DFT results

| crystal | system | functional | remark | ⁶⁷Zn Fermi contact coupling constant [MHz] | principal value of A(⁶⁷Zn) with the smallest magnitude [MHz] | intermediate-magnitude ⁶⁷Zn A-tensor principal component [MHz] | ⁶⁷Zn hyperfine tensor eigenvalue of greatest magnitude [MHz] |
|---|---|---|---|---|---|---|---|
| amorphous Ga-Zn oxide (Ga:Zn = 1:2) | Zn atom (neighbours O at 1.90, 1.92 and 1.93 Å; nearest metal Zn at 2.94 Å; 2.36 Å from the defect) at an O vacancy (charge +1; the missing O was bonded to 4 Zn; nearest metals Zn at 1.8 Å, Zn at 2.4 Å, Zn at 2.5 Å, Zn at 2.5 Å and Ga at 3.2 Å) | LAK on r2SCAN geometries | not checked against measurements; a learned potential made the glass; the isotropic part lacks core polarization; this form is never the stable one in HSE06 | 19.8 | 13.0 | 15.9 | 30.4 |
| amorphous In-Ga-Zn oxide (In:Ga:Zn = 1:1:4) | Zn atom (neighbours O at 2.00, 2.00, 2.03 and 2.05 Å; H at 1.76 Å; nearest metal Zn at 2.99 Å; 1.76 Å from the defect) at interstitial H (charge 0; as H on metal; nearest metals Zn at 1.8 Å, Zn at 1.9 Å, Zn at 2.9 Å, Zn at 2.9 Å and Ga at 3.2 Å) | DFT (r2SCAN) | a learned potential made the glass; the isotropic part lacks core polarization; this form is never the stable one in HSE06 | -49.0 | -35.1 | -48.3 | -63.5 |
| amorphous Ga-Zn mixed oxide with a molar Ga-to-Zn ratio of 1:5 | Zn atom (neighbours O at 1.94, 1.95, 2.00 and 2.08 Å; nearest metal Ga at 2.84 Å; 4.69 Å from the defect) at an O vacancy (charge +1; the missing O was bonded to 1 Ga and 3 Zn; nearest metals Ga at 1.7 Å, Zn at 1.9 Å, Zn at 2.5 Å, Zn at 2.7 Å and Ga at 3.2 Å) | HSE06 on r2SCAN geometries | not checked against measurements; a learned potential made the glass; the isotropic part lacks core polarization; this form is never the stable one in HSE06 | 5.9 | 5.3 | 5.5 | 7.0 |
| low-density amorphous InGaZnO4 (5.53 g/cm³) | Zn atom (neighbours O at 1.91, 2.01, 2.02 and 2.12 Å; H at 1.79 Å; nearest metal In at 3.04 Å; 1.79 Å from the defect) at interstitial H (charge 0; as H on metal; nearest metals Zn at 1.8 Å, Zn at 1.8 Å, Zn at 3.4 Å, Zn at 3.4 Å and Ga at 3.5 Å) | HSE06 on r2SCAN geometries | a learned potential made the glass; the isotropic part lacks core polarization; this form is never the stable one in HSE06 | -46.5 | -29.4 | -50.3 | -60.0 |